DFT results

LAK ΔSCF on r2SCAN geometries gives an In atom (neighbours O at 2.15, 2.23, 2.25, 2.30 and 2.47 Å; H at 1.75 Å; nearest metal Zn at 2.96 Å; 1.75 Å from the defect) at interstitial H (charge -1; as H on metal; nearest metals In at 1.7 Å, Ga at 2.7 Å, Zn at 3.0 Å, Zn at 3.3 Å and Ga at 3.5 Å) in amorphous InGaZnO4 of low density (5.24 g/cm³) (remark: not checked against measurements; a learned potential made the glass; usually not the lowest form at this charge; without the cell's charged background, about 0.2 eV higher per unit of positive charge) a core-level In 3d binding-energy shift (relative to its element's mean in the defect-free film) of -0.08 eV.

PBEsol ΔSCF on r2SCAN geometries gives an As-for-In substitution in cubic indium phosphide (No. 216) (charge +2, atom: In with 4 P at 2.54 to 2.65 Å, 4.2 Å from the defect) (remark: such values missed their lab check, which had only other elements; one k-point can split like atoms by about 0.3 eV) a core-level In 3d binding-energy shift (relative to the perfect crystal) of 0.51 eV.

r2SCAN ΔSCF predicts that an In atom (neighbours O at 2.06, 2.16 and 2.20 Å; H at 1.70 Å; nearest metal Zn at 3.02 Å; 1.7 Å from the defect) at an O vacancy holding two H (charge 0; as two H on metals; the missing O was bonded to 3 In and 1 Ga; nearest metals Ga at 1.8 Å, In at 2.3 Å, In at 2.7 Å, In at 2.7 Å and In at 3.4 Å) in amorphous indium gallium zinc oxide with an atomic ratio of In:Ga:Zn = 3:1:1 (remark: not checked against measurements; a learned potential made the glass) has a core-level In 3d binding-energy shift (relative to its element's mean in the defect-free film) of -0.07 eV.

r2SCAN ΔSCF predicts that an In atom (neighbours O at 2.05, 2.07, 2.14, 2.17 and 2.32 Å; nearest metal Ga at 3.02 Å; 2.72 Å from the defect) at interstitial H (charge +1; as a hydroxyl; nearest metals Zn at 2.3 Å, Zn at 2.4 Å, In at 2.7 Å, In at 2.8 Å and Ga at 2.9 Å) in amorphous In-Ga-Zn oxide (In:Ga:Zn = 4:2:3) (remark: not checked against measurements; a learned potential made the glass; the structure isn't a minimum in HSE06; includes a lasting rearrangement of the glass; without the cell's charged background, about 0.2 eV higher per unit of positive charge) has a core-level In 3d binding-energy shift (relative to its element's mean in the defect-free film) of 0.31 eV.

LAK ΔSCF on r2SCAN geometries gives an In atom (with a share of the trapped electrons; neighbours O at 2.12, 2.17, 2.20 and 2.26 Å; nearest metal In at 3.04 Å; 4.05 Å from the defect) at interstitial H (charge -1; as a hydroxyl; nearest metals In at 2.6 Å, In at 2.7 Å, In at 2.8 Å, In at 2.9 Å and In at 2.9 Å) in In2O3 with an amorphous structure (remark: not checked against measurements; a learned potential made the glass; it may ionize in a larger cell; metals trap two of the electrons, and in HSE06 such forms are almost never as stable as charge +1; includes a lasting rearrangement of the glass; without the cell's charged background, about 0.2 eV higher per unit of positive charge) a core-level In 3d binding-energy shift (relative to its element's mean in the defect-free film) of -0.58 eV.

HSE06 ΔSCF on r2SCAN geometries gives an In atom (neighbours O at 2.08, 2.18, 2.22 and 2.24 Å; H at 1.80 Å; nearest metal Zn at 3.00 Å; 1.8 Å from the defect) at an O vacancy holding two H (charge 0; as two H on metals; the missing O was bonded to 2 In and 1 Zn; nearest metals Zn at 1.9 Å, In at 2.0 Å, In at 2.1 Å, In at 3.1 Å and In at 3.4 Å) in amorphous oxide of In and Zn in the atomic ratio 1:1 (remark: not checked against measurements; a learned potential made the glass; includes a lasting rearrangement of the glass) a core-level In 3d binding-energy shift (relative to its element's mean in the defect-free film) of 0.18 eV.

HSE06 ΔSCF on r2SCAN geometries gives a metal with a share of the trapped electrons at interstitial H (charge -1; with two electrons trapped on metals) in amorphous In-Zn oxide (In:Zn = 1:2) (remark: not checked against measurements; a learned potential made the glass; without the cell's charged background, about 0.2 eV higher per unit of positive charge; most sites may ionize in a larger cell; some sites include a lasting rearrangement of the glass; most sites are probably less stable than at charge +1) a core-level In 3d binding-energy shift (relative to its element's mean in the defect-free film, mean over 9 sites where that is In) of -0.27 eV, a core-level In 3d binding-energy shift (relative to its element's mean in the defect-free film, lowest of 9 sites where that is In) of -0.63 eV and a core-level In 3d binding-energy shift (relative to its element's mean in the defect-free film, highest of 9 sites where that is In) of 0.27 eV.

HSE06 ΔSCF on r2SCAN geometries predicts that an In atom (with a share of the trapped electrons; neighbours O at 2.06, 2.18, 2.21 and 2.35 Å; nearest metal In at 2.77 Å; 3.78 Å from the defect) at interstitial H (charge -1; as a hydroxyl; nearest metals Ga at 2.3 Å, Ga at 2.5 Å, In at 2.7 Å, Ga at 2.9 Å and In at 3.1 Å) in amorphous oxide of In and Ga in the atomic ratio 1:2 (remark: not checked against measurements; a learned potential made the glass; metals trap two of the electrons, and in HSE06 such forms are almost never as stable as charge +1; without the cell's charged background, about 0.2 eV higher per unit of positive charge) has a core-level In 3d binding-energy shift (relative to its element's mean in the defect-free film) of -0.35 eV.

r2SCAN ΔSCF predicts that an In atom (with a share of the trapped electrons; neighbours O at 2.19, 2.20, 2.23 and 2.28 Å; nearest metal Zn at 2.91 Å; 1.93 Å from the defect) at an O vacancy (charge 0; the missing O was bonded to 3 In; nearest metals In at 1.8 Å, In at 1.9 Å, In at 2.3 Å, Zn at 3.1 Å and Zn at 3.2 Å) in amorphous oxide of In and Zn in the atomic ratio 1:5 (remark: not checked against measurements; a learned potential made the glass) has a core-level In 3d binding-energy shift (relative to its element's mean in the defect-free film) of 0.06 eV.

r2SCAN ΔSCF predicts that an In atom (neighbours O at 2.08, 2.11, 2.11, 2.24, 2.29 and 2.52 Å; nearest metal Ga at 3.18 Å; 2.52 Å from the defect) at interstitial H (charge +1; as a hydroxyl; nearest metals In at 2.5 Å, In at 2.6 Å, In at 2.7 Å, In at 2.9 Å and In at 3.1 Å) in amorphous In-Ga-Zn oxide (In:Ga:Zn = 10:1:1) (remark: not checked against measurements; a learned potential made the glass; includes a lasting rearrangement of the glass; without the cell's charged background, about 0.2 eV higher per unit of positive charge) has a core-level In 3d binding-energy shift (relative to its element's mean in the defect-free film) of 0.29 eV.

r2SCAN ΔSCF predicts that an In atom (neighbours O at 2.08, 2.15, 2.21, 2.21, 2.23 and 2.37 Å; nearest metal In at 3.04 Å; 2.6 Å from the defect) at interstitial H (charge +1; as a hydroxyl; nearest metals Ga at 2.5 Å, In at 2.6 Å, In at 2.6 Å, Zn at 2.8 Å and In at 2.9 Å) in amorphous indium gallium zinc oxide with an atomic ratio of In:Ga:Zn = 2:1:1 (remark: not checked against measurements; a learned potential made the glass; without the cell's charged background, about 0.2 eV higher per unit of positive charge) has a core-level In 3d binding-energy shift (relative to its element's mean in the defect-free film) of -0.18 eV.

LAK ΔSCF on r2SCAN geometries predicts that an In atom (neighbours O at 2.10, 2.12, 2.15, 2.19, 2.22 and 2.41 Å; nearest metal Ga at 2.95 Å) in amorphous oxide of In and Ga in the atomic ratio 3:1 (defect-free, quenched sample 4) (remark: not checked against measurements; a learned potential made the glass) has a core-level In 3d binding-energy shift (relative to its element's mean in the defect-free film) of -0.17 eV.